Crystal & System & Theory & Result \\
\hline
gaseous Bi(vinyl) & name: vinylbismuth & ωB97X-D3(BJ) & Bi Hirshfeld charge 0.15 e; Hirshfeld group charge q(CH=CH₂) -0.15 e; Hirshfeld spin density on Bi 1.85; spin population on the CH=CH2 group (Hirshfeld) 0.15 \\
gaseous BiS⁻ & triplet, anion of: bismuth monosulfide & ωB97X-D3(BJ) & Bi Hirshfeld charge -0.37 e; S Hirshfeld charge -0.63 e; Hirshfeld spin density on Bi 1.56; Hirshfeld spin density on S 0.44 \\
gaseous BiF3⁺ & doublet, cation of: bismuth trifluoride & ωB97X-D3(BJ) & Bi Hirshfeld charge 1.30 e; q$_{Hirshfeld}$ per F atom -0.10 e; Hirshfeld spin density on Bi 0.31; Hirshfeld spin population on each F atom 0.23 \\
gaseous Bi(SiH3)2 & name: bis(silyl)bismuth & ωB97X-D3(BJ) & Bi Hirshfeld charge 0.08 e; Hirshfeld charge on each silyl ligand -0.04 e; Hirshfeld spin density on Bi 0.86; Hirshfeld spin population on each silyl ligand 0.07 \\